Calculated properties

Calculations on the etch step (*NH)(*O)2SiF + H(g) → (*O)2SiHF + *NH• (H• breaking the Si-N back bond, from the Si side; NH in place of one of the site's O neighbours) on silanol-terminated alpha-cristobalite SiO<sub>2</sub> (101) surface, 4.9 OH nm⁻², all single silanols (periodic surface cell, 1.63 nm² in area) with HSE06-D3(BJ)//r2SCAN+rVV10 (remark: this method missed its lab check on barriers; semilocal DFT tends to lower or remove radicals' barriers; the product is barely a minimum; the saddle may be that of another motion) yield a transition-state energy relative to the final state, E<sub>TS</sub> − E<sub>FS</sub> of 0.02 eV.
With HSE06-D3(BJ)//r2SCAN+rVV10, we obtain for the reaction CH3* + H* → CH4(g) (recombinative desorption) at two neighbouring rebonded atoms at a step's foot (Si-CH3 and Si-H) on 2×1-reconstructed Si(001) with rebonded SB steps and no spectator adsorbates (slab model with a 4.73 nm² lateral cell) (remark: r2SCAN+rVV10 missed its lab check on barriers; its electronic state is in doubt; other bonds change too; the steps were kept buckled, though a level form with spins is lower in some methods) an energy barrier of the reverse surface reaction, from adsorbed products of 1.09 eV.